formula & symmetry & case & theory & remark & result \\
\hline
monoclinic C$_3$H$_6$N$_2$S & P2$_1$/c, monoclinic & under 2 GPa & HSE06+D3(BJ) & doubtful: the cell isn't fully relaxed; without LO-TO splitting & top zone-centre optical mode 3581 cm-1 \\
monoclinic TiNiAl$_6$ & C2, monoclinic & - & OFR2 & - & calculated electronic band gap 0.00 eV \\
rhombohedral MoAgCl$_6$ & R$\bar{3}$, rhombohedral & uniaxial strain ε = -1% along [1$\bar{1}$00] & PET-OMat-S (machine-learned potential) & - & ΔE vs. the undeformed cell 0.120 meV atom⁻¹; uniaxial stress σ (positive in tension) -0.149 GPa \\
LiOsCl6 & R-3m & at 1 GPa & MACE-MPA-0 (machine-learned potential) & - & mean atomic volume 27.4 Å3/atom \\
rhombohedral Ra$_4$SrTe$_5$ & R$\bar{3}$m, rhombohedral & - & GGA-PBEsol & - & conduction-band effective mass 0.37 m_e \\
cubic MnPtCuAl & F$\bar{4}$3m, cubic & up-up-down-down antiferromagnetic order & r²SCAN & - & net spin moment 0.00 μB per atom \\
CSe2 & Pa-3 & - & SevenNet-0 (machine-learned potential) & doubtful: it includes the strain energy of another functional's geometry & E$_{form}$ 0.66 eV per atom \\
triclinic In$_{12}$C$_2$P$_3$N & P1, triclinic & under biaxial strain of +1.2% in the (001) plane & GGA-PBEsol & - & electronic density of states near the Fermi level (within about 0.4 eV) 0.274 states/eV per atom; ΔE vs. the undeformed cell 1.517 meV atom⁻¹; mean in-plane stress σ$_∥$ (positive = tensile) 1.011 GPa \\
trigonal Sc$_2$GeTe & P3m1, trigonal & P3m1 ordering, 25% unlike pairs & r²SCAN & - & electronic density of states near the Fermi level (within about 0.4 eV) 0.449 states/eV per atom; relative energy vs. P63/mmc ordering 147.3 meV atom⁻¹ \\
trigonal ordered Zr$_{0.75}$Ti$_{0.25}$Bi & P3m1, trigonal & - & rSCAN & - & E$_{form}$ -0.31 eV per atom \\
Ni6Mn5Fe & C2/m & - & GGA-PBEsol & doubtful & net spin moment 0.77 μB per atom \\
InGaCdO4 & R3m & on the lattice of InGaZnO4 & GGA-PBEsol & - & conduction-band effective mass 0.19 m_e \\